r2SCAN+rVV10 run on amorphous 28.2Nb₂O₅·48.7TiO₂·14.1WO₃·9SiO₂ (remark: a learned potential made the glass) finished: material density = 4.292 g/cm^3, Young's modulus E = 71.8 GPa, avg. CN of cations = 5.39, average nearest-neighbor bond length = 1.915 Å, energy of formation from the elements = -2.90 eV atom⁻¹
r2SCAN with HSE06's shift run on a-(HfO₂)₀.₈₈₉(Nb₂O₅)₀.₁₁₁ (remark: a learned potential made the glass) finished: calculated Tauc optical gap = 4.48 eV, real part of the refractive index at 633 nm = 2.142
r²SCAN run on amorphous 71.1ZrO₂·20.5Ta₂O₅·8.4HfO₂ (remark: a learned potential made the glass) finished: DC dielectric constant = 22.0
r2SCAN with HSE06's shift run on amorphous 43.9Al₂O₃·56.1SiO₂ (remark: a learned potential made the glass) finished: calculated Tauc optical gap = 6.06 eV, real part of the refractive index at 633 nm = 1.575
r2SCAN with HSE06's shift run on a-Ge₁₄As₇Se₂₃S₅₆ (remark: a learned potential made the glass) finished: real part of the refractive index at 1550 nm = 2.200
r2SCAN with HSE06's shift run on a-Sb₄₀Te₅₂S₈ (remark: a learned potential made the glass) finished: real part of the refractive index at 1550 nm = 4.809
r2SCAN+rVV10 run on amorphous Sn13Te82Se5 (remark: a learned potential made the glass) finished: material density = 5.869 g/cm^3, Young's modulus E = 20.8 GPa, average coordination number = 2.56, average nearest-neighbor bond length = 2.889 Å, energy of formation from the elements = 0.0332 eV atom⁻¹
r2SCAN+rVV10 run on amorphous As31In7Se62 (remark: a learned potential made the glass) finished: material density = 4.635 g/cm^3, Young's modulus E = 17.7 GPa, average coordination number = 2.62, energy of formation from the elements = -0.118 eV atom⁻¹